Calculations on Ga4Ni3Co7 (space group #146) with DFT (r2SCAN) yield a net moment of 0.71 μB/atom.